DFT results

SrLi₂PtPb in I4mm, no. 107 / r2SCAN meta-GGA (remark: doubtful: two programs disagree under PBEsol) / lattice constant c: 13.42 Å
1T-platinum disulfide, (101̄0) biaxial strain, ε = +1.5% / HSE06+D3 / lattice constant c: 5.249 Å / ρ: 7.529 g cm⁻³ / average nearest-neighbor distance ⟨dNN⟩: 2.368 Å / minimum first-shell distance around S: 2.368 Å / distance from S to its farthest first-shell neighbor: 2.379 Å [measured: unstrained PtS2 (CdI2 type, P-3m1): a = 3.544, c = 5.029 Å; unstrained PtS2 (P-3m1): density 7.66 g/cm³ (298 K)]
chalcopyrite copper aluminum diselenide, (100) biaxial strain, ε = -2% / r2SCAN meta-GGA / lattice constant c: 10.82 Å / ρ: 4.854 g cm⁻³ / average nearest-neighbor distance ⟨dNN⟩: 2.396 Å / minimum first-shell distance around Cu: 2.408 Å / distance from Cu to its farthest first-shell neighbor: 2.408 Å / ε⊥ (normal to the (100) plane): 2.384 % [measured: unstrained CuAlSe2 (chalcopyrite, I-42d): a = 5.617, c = 10.92 Å (298 K), density 4.7 g/cm³]
KScCdF₆ in P312, no. 149 / HSE06 hybrid DFT (remark: doubtful: two programs disagree under PBEsol) / lattice constant c: 5.520 Å
BaYAuTe₃ in P2₁/m, no. 11 / DFT (PBEsol) (remark: doubtful) / lattice constant c: 9.971 Å
hexagonal tungsten mononitride in P6̄m2, no. 187, (101̄0) biaxial strain, ε = +2% / r2SCAN meta-GGA / lattice constant c: 2.952 Å / ρ: 15.71 g cm⁻³ / average nearest-neighbor distance ⟨dNN⟩: 2.200 Å / minimum first-shell distance around W: 2.200 Å / distance from W to its farthest first-shell neighbor: 2.222 Å / ε⊥ (normal to the (101̄0) plane): -1.297 % [measured: WN (hexagonal, WC type (Bh), P-6m2): a = 2.893, c = 2.826 Å (possibly oxygen-containing); unstrained WN (hexagonal, P-6m2): density 15940 kg/m³]
FePdCu2 in P4mm, +2% uniaxial strain along [100] / r2SCAN meta-GGA / lattice constant c: 6.924 Å / ρ: 9.475 g cm⁻³ / average nearest-neighbor distance ⟨dNN⟩: 2.541 Å / minimum first-shell distance around Fe: 2.557 Å / distance from Fe to its farthest first-shell neighbor: 2.730 Å / mean transverse strain ε_trans: -0.752 %
cesium hexafluoroiodate(V) in R3̄, no. 148, (101̄0) biaxial strain, ε = +2% / r2SCAN meta-GGA / lattice constant c: 8.370 Å / ρ: 3.969 g cm⁻³ / average nearest-neighbor distance ⟨dNN⟩: 2.136 Å / minimum first-shell distance around F: 1.998 Å / distance from F to its farthest first-shell neighbor: 2.000 Å / ε⊥ (normal to the (101̄0) plane): -0.709 %
ordered Ba₀.₅Sr₀.₅Mg₂Ag₃ in P6/mmm, no. 191, (101̄0) biaxial strain, ε = +3% / r2SCAN meta-GGA / lattice constant c: 9.149 Å / ρ: 5.523 g cm⁻³ / average nearest-neighbor distance ⟨dNN⟩: 2.952 Å / minimum first-shell distance around Mg: 2.824 Å / distance from Mg to its farthest first-shell neighbor: 2.922 Å / ε⊥ (normal to the (101̄0) plane): -2.002 %
TaAu in P4/nmm, no. 129, uniaxially strained by -2.4% along [100] / r2SCAN meta-GGA / lattice constant c: 8.606 Å / ρ: 17.98 g cm⁻³ / average nearest-neighbor distance ⟨dNN⟩: 2.807 Å / minimum first-shell distance around Au: 2.807 Å / distance from Au to its farthest first-shell neighbor: 3.009 Å / mean transverse strain ε_trans: 0.808 %
AgCuHgSnS₄ in I4̄, no. 82, (100) biaxial strain, ε = +1.5% / r2SCAN meta-GGA / lattice constant c: 11.31 Å / ρ: 5.558 g cm⁻³ / average nearest-neighbor distance ⟨dNN⟩: 2.385 Å / minimum first-shell distance around Sn: 2.443 Å / distance from Sn to its farthest first-shell neighbor: 2.445 Å / ε⊥ (normal to the (100) plane): -2.143 %
Pb₃Sn₃S₄Se₂ in P3m1, no. 156, uniaxially strained by -1% along [0001] / r2SCAN meta-GGA / lattice constant c: 20.71 Å / ρ: 6.609 g cm⁻³ / average nearest-neighbor distance ⟨dNN⟩: 2.924 Å / minimum first-shell distance around Pb: 2.923 Å / distance from Pb to its farthest first-shell neighbor: 3.055 Å / mean transverse strain ε_trans: 0.004 %